Simulation summary

Compound; Method; Remark; Upper-terrace surface diffusion activation energy, hop mechanism [eV]; Activation energy for adatom hopping along the foot of the step [eV]; Barrier for adatom descent by rolling over the step edge, from the upper-edge site [eV]; ES barrier for descent by hopping, E_saddle(step) − E_saddle(terrace) [eV]; Ea for step descent by exchange (initial state at the upper step edge) [eV]; Saddle-point energy for step descent by exchange relative to the terrace-diffusion saddle point [eV]
Ru adatom at a close-packed Cu(100) step; RPBE; "the same calculation in r2SCAN+rVV10 missed its lab check on barriers; the adatom is metastable, as it's lower once it enters or rearranges the surface"; 0.782; 0.396; 1.225; 0.485; 0.346; -0.394